PBEsol gives BaBi3 [Pm-3m] a V/N of 32 Å³/atom.

PET-MAD-S 1.6+D3(BJ) (machine-learned potential) predicts that chalcopyrite lithium aluminum telluride has a V/N of 29 Å³/atom.

PBEsol predicts that orthorhombic Zr₂TaNbGe₂ [#71] has a V/N of 18 Å³/atom.

PBEsol predicts that hexagonal YNiIn [#189] has a V/N of 19 Å³/atom.